Calculated properties

At the r2SCAN level, V2Fe (I4/mmm) (remark: doubtful) shows a formation energy of -0.08 eV/atom.